First-principles data

tetragonal SrCaPb₂O₆ [No. 121] by mBJ → theoretical smallest direct gap 0.845 eV
TiZrMoSi6 [P2] by r2SCAN → mean distance from the Zr site to its 10 nearest neighbours 2.729 Å
rhombohedral ZrAgTeSe [No. 160], at 4 GPa by BLYP → density of states within about 0.2 eV of the Fermi level 0.575 states/eV per atom, mean Fermi velocity 3.996 10⁵ m/s
orthorhombic Sc₂InN₃ [No. 71], -3% uniaxial strain along [010] by LDA → theoretical smallest direct gap 1.324 eV
trigonal NbReSSe₃ [No. 156] by PBE+D3(BJ) → formation energy -0.6 eV/atom
quadruple perovskite CaMn₃V₄O₁₂ by PBE → lattice constant a 7.433 Å, density 4.858 g/cm³, mean distance to the nearest neighbour 2.004 Å; vs experiment: a = 7.407 Å (cubic AA'3B4O12-type perovskite)
BiSbSe₃, ultrathin sheet, +2.4% biaxial strain in its plane by HSE06 (remark: doubtful) → ionization energy 6.3 eV
rhombohedral ordered AlP₀.₅As₀.₅ [No. 160] by PBEsol → static dielectric constant 11
orthorhombic CuGaSSe [No. 25] by PBEsol → shear modulus (Hill average) 32.89 GPa, Young's modulus (Hill average) 86.57 GPa, Poisson's ratio (Hill average) 0.316, longitudinal speed of sound in a polycrystal 4.888 km/s, transverse speed of sound in a polycrystal 2.536 km/s
wurtzite MgO [P63mc], +0.75% biaxial strain in the (0001) plane by PBE → lowest optical phonon at the zone centre (negative if imaginary) 193.7 cm⁻¹, mean electronic relative permittivity 2.989, long-wavelength refractive index (mean over directions) 1.729, birefringence (extraordinary less ordinary index) 0.032; vs experiment: unstrained MgO (Fm-3m): refractive index = 1.7 (infrared material); unstrained MgO (NaCl type, Fm-3m): electronic permittivity = 2.95 (infrared reflectivity oscillator fit)
Y2ScAlO6 [P4/mmm] by PBE → formation energy -3.1 eV/atom
trigonal SbTaC₂ [No. 156] by PBE+D3(BJ) → volume 17 Å³/atom
tetragonal MgMnSe₂ [No. 115] by r2SCAN+rVV10 → volume 25 Å³/atom
trigonal TiS₂ [No. 164] by optB88-vdW → density of states within about 0.2 eV of the Fermi level 0.139 states/eV per atom, shear modulus (Hill average) 30.78 GPa, Young's modulus (Hill average) 75.17 GPa, elastic constant C11 146.7 GPa, elastic constant C12 32.56 GPa, elastic constant C13 14.81 GPa
wurtzite BN by r2SCAN (remark: doubtful: it includes the strain energy of another functional's geometry) → energy relative to the P-6m2 structure 91.86 meV/atom
MnFe3B4 [Pm], +2% biaxial strain in the (001) plane, other dimensions held by PBE → net magnetic moment 0.7 μB/atom
rhombohedral GaBAs₂ [No. 160], -1.5% biaxial strain in the (0001) plane by PET-OMAD-S (machine-learned potential) → volume 18 Å³/atom
InAlN2 [Pmc21], +2.4% biaxial strain in the (001) plane by PET-OMat-S (machine-learned potential) (remark: without LO-TO splitting) → highest zone-center phonon frequency 672 cm-1
tetragonal Fe₃SeTe₂ [No. 99], +3% uniaxial strain along [100] by LDA → theoretical band gap 0.0 eV
cubic Pd₂Si [No. 225] by SevenNet-0 (machine-learned potential) → formation energy -0.7 eV/atom; vs experiment: Pd2Si (P-62m): formation enthalpy = -240.2 kJ/mol
hcp Zr, +1.5% biaxial strain in the (10-10) plane by PBE (remark: doubtful) → mean Fermi velocity 2.874 10⁵ m/s, energy relative to the unstrained cell 4.143 meV/atom
tetragonal Ti₂Ag [No. 139] by r2SCAN → volume 17 Å³/atom
Ge3Si3N8 [Pm], -0.75% uniaxial strain along [010] by PBEsol → longest distance from Si to its first shell of neighbours 1.764 Å, mean transverse strain 0.154 %
rhombohedral YScIn₂N₄ [No. 166], R-3m order with 33% unlike pairs by LDA → theoretical band gap 1.0 eV
monoclinic Ti₃IrSi₄ [No. 6] by r2SCAN → theoretical band gap 0.0 eV
orthorhombic ordered Hf₀.₂₅Ti₀.₇₅N [No. 65] by PET-OMAD-S (machine-learned potential) → volume 10 Å³/atom
SrZrO3 [Pnma], -3% uniaxial strain along [010] by PBEsol → mean electron effective mass 0.68 m_e
MgCd2ZnO4 [P3m1] by MACE-MPA-0+D3(BJ) (machine-learned potential) → volume 14 Å³/atom
Cu3Au-type PdCu₃, +2% biaxial strain in the (001) plane by PET-OMat-S (machine-learned potential) → energy relative to the unstrained cell 4.113 meV/atom, mean in-plane stress, positive in tension 2.371 GPa
monoclinic Ga₂Al₂SiO₈ [No. 8], +1.5% biaxial strain in the (001) plane by PBEsol → mean electron effective mass 0.35 m_e
rhombohedral Mg₂Cd₂Zn₃Te₇ [No. 160] by SevenNet-0+D3(BJ) (machine-learned potential) (remark: without LO-TO splitting) → highest zone-center phonon frequency 276 cm-1
orthorhombic ordered W₀.₅Mo₀.₅N [No. 25], +4.5% shear strain between [001] and [100] by MACE-MPA-0 (machine-learned potential) → energy relative to the unstrained cell 11.16 meV/atom, shear stress 8.053 GPa